Crystal & Symmetry & Functional & Linear dichroism of the F K edge [Mb] & Depth of the F K edge's first peak under the conduction band by the Bethe-Salpeter equation [eV] \\
\hline
NF3 & I-43m & BSE on r2SCAN & 0.00 & 8.8 \\